Computed values

Compound; Symmetry; System; Functional; Bulk modulus B0 [GPa]
SbSeBr; P63mc, #186; cell parameters taken from SbSeCl; MACE-MPA-0+D3(BJ) (machine-learned potential); 25